Crystal; System; Functional; Remark; Result
elemental silicon (Si); In on a lattice site paired with Cu at an interstitial site, charge 0, atom: Si with 3 Si at 2.33 to 2.36 Å, 1 Cu at 2.41 Å and 1 In at 2.60 Å, 2.4 Å from the defect; HSE06 ΔSCF on r2SCAN geometries; "such values missed their lab check; one k-point can split like atoms by about 0.3 eV; the frozen core may make Si's shifts 10 to 20% too large"; Si 2p core-level binding energy shift from the defect-free crystal -0.29 eV
Al(N(CH3)2)Br* → AlBr* + N(CH3)2* on the Al-terminated Al3Ti(110) surface; -; optB88-vdW//rev-vdW-DF2; this method puts whole depositions too far uphill; reaction energy for separately adsorbed reactants and products 0.46 eV